First-principles data

With r2SCAN+rVV10, we obtain for the etch step (*Si)Si(OH)3 + HF(g) → *SiH + SiF(OH)3(g) (HF breaking the last Si-Si back bond; once the site has reacted with 2 H2O) on Si(111):H with one H per top Si (A = 1.15 nm² per surface cell) (remark: this method missed its lab check on barriers) an activation energy from the adsorbed state of 1.58 eV, an energy of the TS referenced to the separated reactants of 1.03 eV and a reverse reaction barrier with the products still adsorbed of 3.28 eV.
With optB88-vdW//r2SCAN+rVV10, we obtain for (cyclopentadienyl)tris(dimethylamido)zirconium adsorbed on amorphous HfO2 with 6.7 OH per nm² (1.19 nm² cell) (remark: not checked against measurements; includes a rearrangement of the surface; one patch of a glass that a learned potential made) an adsorption energy for molecular (undissociated) adsorption, negative if favourable of -1.75 eV.
Calculations on HCOOH* → HCOO* + H* on ethylbenzene-precovered Ru(0001) (1.3 molecules/nm²) (1.59 nm² cell, PhEt: ethylbenzene) with RPBE//rev-vdW-DF2 (remark: not checked against measurements) yield a ΔE$_{rxn}$ (species adsorbed separately) of -0.96 eV.
With r2SCAN + Landauer transport, we obtain for the C54 TiSi2(001) / about 10 Å of melt-quenched TiN / C54 TiSi2(001) junction (mean of 3 small samples, listed from the bottom up, close-packed rows parallel, with a the shortest axis and c the longest) (remark: this method missed its lab check on sharp joins of pure metals; a learned potential made the glass) a specific resistance (resistance × area) of 5.52 fΩ m².